- monoclinic ordered CoGe0.5Si0.5 (P2_1): GGA-PBE d_avg (Co site to first-shell neighbours) 2.585 angstrom
- monoclinic Co2OF2 (C2/m): rev-vdW-DF2 d_avg (Co site to first-shell neighbours) 1.950 angstrom